Calculations on MgCoMn3O8 [R-3m] with r²SCAN+U yield a VB effective density of states at 300 K of 2.1e+20 per cm³, an energy offset ΔE to the next same-spin valence band of 0.07 eV and a ΔE to VB top of opposite spin of 0.18 eV.

With r²SCAN+rVV10, we obtain for La10Os2I15 [P-1] a mean Bader charge on lanthanum atoms of 1.54 e, a mean Bader charge on osmium atoms of -2.46 e and a mean Bader charge on iodine atoms of -0.70 e.

Calculations on SrCa3Hf4O12 [Pm] with r²SCAN shifted to the HSE06 gap yield an index of refraction for b-polarized light (589 nm) of 1.98, a 589 nm refractive index for polarization 29° off the c-axis of 1.99 and a refractive index for 589 nm light polarised at an angle of 29° to the a-axis of 1.99.

Calculations on Sc5HfIn2 [Pbam] with DFT (r2SCAN) yield a net magnetization of 0.27 T and a spin polarization at the Fermi level of 41 %.

Calculations on ordered Nb2In0.5Al0.5C [P-6m2] with DFT (r2SCAN) yield a per-atom electron population of the occupied Nb(4d) states of 4.1, a Nb 4d-band center vs. E_F (occupied states) of -3.14 eV, a per-atom electron population of the occupied In(5s) states of 1.0, an In 5s-band center vs. E_F (occupied states) of -6.02 eV, a per-atom electron population of the occupied In(5p) states of 2.1 and an In 5p-band center vs. E_F (occupied states) of -3.35 eV.

With r²SCAN+rVV10, we obtain for Hf2SbSe6 [C2/m] a ρλ product along the least favorable axis of 255 ×10⁻¹⁶ Ω m².

Calculations on C16H17NO6 [P-1] with r²SCAN+rVV10 yield an average atomic basin volume of carbon from Bader analysis of 9.2 Å3, an average atomic basin volume of hydrogen from Bader analysis of 6.5 Å3, an average atomic basin volume of oxygen from Bader analysis of 16.1 Å3 and an average atomic basin volume of nitrogen from Bader analysis of 6.4 Å3.

Calculations on LaIr2GeSi [I4mm] with DFT (r2SCAN) (remark: metallic, and in good metals electrons carry most of the heat) yield a Wiedemann–Franz estimate of κ_e at T = 300 K of 43 W m⁻¹ K⁻¹, a Pugh's ductility index (B/G) of 1.51, a longitudinal elastic wave velocity (v_l) of 4.96 km/s, a S-wave velocity V_S of 2.94 km/s, a Debye velocity of 3.25 km/s, a Θ_D of 369 K and a minimum lattice contribution to the thermal conductivity of 0.87 W m⁻¹ K⁻¹.